Q: What does revTPSS give for orthorhombic ordered GeS0.25Se0.25Te0.5 (Fmm2, no. 42)?
A: The calculated band gap is 0.0 eV.

Q: What does evGW@r2SCAN give for orthorhombic C6H6O7 (P212121, no. 19)?
A: The calculated minimum direct band gap is 9.100 eV.

Task: estimate the LAK result for trigonal Pb7Si2C3 (P3m1, no. 156).
Answer: ΔEf 0.8 eV atom⁻¹

Q: What does r2SCAN+D3(BJ) give for orthorhombic CSe (Pnma, no. 62) (at a pressure of 0.5 GPa)?
A: The mean atomic volume is 25 Å3/atom.